{"compound": "InSbS₃(001) contacted by Ag(111)", "method": "r2SCAN+rVV10 with HSE06 band edges", "remark": "this method failed a lab check: a barrier's change between two metals on one substrate", "electron barrier [eV]": 0.269, "hole barrier [eV]": 1.88}
{"compound": "Mo₃Ge(100) grown on Ti₃B₄(001)", "method": "r2SCAN+rVV10", "work of separation [J/m²]": 4.08, "shortest distance across [Å]": 2.37, "contact potential [eV]": 0.0685}
{"compound": "Ba₀.₅Sr₀.₅Sn₀.₅Ge₀.₅O₃/Sr₀.₅Ba₀.₅TiO₃ heterostructure on a (001) Ba₀.₅Sr₀.₅Sn₀.₅Ge₀.₅O₃ substrate", "method": "a dielectric-dependent hybrid + spin-orbit coupling", "remark": "this method failed a lab check: barrier for electrons", "electron barrier from the first layer into the second [eV]": 1.06}
{"compound": "SrZnO2", "space_group": "P3121", "method": "r2SCAN", "net magnetic moment [μB per atom]": 0.0}
{"compound": "1L-MgCl₂/1L-Bi₂Te₂S", "method": "HSE06 with r2SCAN's spin-orbit shift", "theoretical upper sheet's gap [eV]": 7.44}
{"compound": "1L-WSe₂/1L-ZrNCl", "method": "r2SCAN+rVV10 with HSE06 band edges", "remark": "this method failed a lab check: barrier for holes", "hole barrier from the lower sheet into the upper [eV]": -2.18}
{"compound": "WC(101̄0) grown on SrBiO₃(010)", "method": "r2SCAN+rVV10", "shortest distance across [Å]": 1.33, "interface dipole [eV]": 1.12}
{"compound": "La₀.₅Bi₀.₅Al₀.₇₅Sc₀.₂₅O₃/LaAlO₃ heterostructure on a (001) La₀.₅Bi₀.₅Al₀.₇₅Sc₀.₂₅O₃ substrate", "method": "a dielectric-dependent hybrid + spin-orbit coupling", "remark": "this method failed a lab check: barrier for electrons", "electron barrier from the first layer into the second [eV]": 1.25}
{"compound": "Si(111) with a Ba₃V₂O₈(0001) overlayer", "method": "r2SCAN+rVV10 with HSE06 band edges", "valence offset (film less substrate) [eV]": -1.17, "conduction offset (film less substrate) [eV]": 3.06}
{"compound": "P21/c Co2Al9(001) on Fdd2 Ba3P4(110)", "method": "r2SCAN+rVV10", "remark": "this method failed a lab check: work of separation", "work of separation [J/m²]": 1.42}
{"compound": "Ga₄Sc₃", "space_group": "Immm", "method": "r2SCAN", "formation energy [eV per atom]": -0.6}
{"compound": "Ba₂SnO₄(001) grown on MoSe₂(0001)", "method": "r2SCAN+rVV10", "work of separation [J/m²]": 0.415, "shortest distance across [Å]": 3.43, "interface dipole [eV]": -0.641}
{"compound": "CaF₂(111) grown on MnF₂(100)", "method": "r2SCAN+rVV10", "work of separation [J/m²]": 0.764, "shortest distance across [Å]": 2.04, "interface dipole [eV]": -0.820}
{"compound": "Zr3Nb on amorphous Al2O3", "method": "r2SCAN", "remark": "a learned potential made the glass; this method failed a lab check: effective work function on HfO₂", "effective work function [eV]": 3.67}
{"compound": "hexagonal BN(0001) contacted by VN(100)", "method": "r2SCAN+rVV10 with HSE06 band edges", "remark": "this method failed a lab check: a barrier's change between two metals on one substrate", "electron barrier [eV]": 2.20, "hole barrier [eV]": 3.32}
{"compound": "B₆As(011̄2) contacted by Pd(110)", "method": "r2SCAN+rVV10 with HSE06 band edges", "remark": "this method failed a lab check: a barrier's change between two metals on one substrate", "electron barrier [eV]": 1.75, "hole barrier [eV]": 1.64}
{"compound": "Ba₃In₂O₆(001) grown on ZnTe(100)", "method": "r2SCAN+rVV10", "work of separation [J/m²]": 0.896, "shortest distance across [Å]": 1.91, "interface dipole [eV]": -1.99}
{"compound": "Co(0001)/In₂O₃(110) (bixbyite type)", "method": "r2SCAN+rVV10", "spacing [Å]": 1.53}
{"compound": "Hf₂PTe₂ bilayer", "method": "r2SCAN+rVV10", "normal stiffness [GPa/nm]": 49.9, "shear stiffness [GPa/nm]": 17.3, "gap between the layers' outermost nuclei [Å]": 3.35}
{"compound": "1L-ZrSe₃/1L-HgI₂", "method": "r2SCAN+rVV10", "binding energy [meV/Å²]": 10.8, "spacing [Å]": 3.64, "interface dipole [eV]": -0.0198}
{"compound": "Im-3m V(110) on R3m InSe(0001)", "method": "r2SCAN+rVV10 with HSE06 band edges", "remark": "this method failed a lab check: a barrier's change between two metals on one substrate", "electron barrier [eV]": 0.583, "hole barrier [eV]": 0.541}
{"compound": "BiS₂(101̄) grown on In₄Se₃(010)", "method": "r2SCAN+rVV10", "work of separation [J/m²]": 0.683, "shortest distance across [Å]": 2.54, "interface dipole [eV]": 0.109}
{"compound": "1L-MgCl₂/1L-SnSe₂", "method": "HSE06 with r2SCAN's spin-orbit shift", "theoretical lower sheet's gap [eV]": 1.45, "theoretical upper sheet's gap [eV]": 7.44}
{"compound": "1L-HfNI/1L-MoSSe", "method": "HSE06 with r2SCAN's spin-orbit shift", "theoretical lower sheet's gap [eV]": 1.94, "theoretical upper sheet's gap [eV]": 1.37}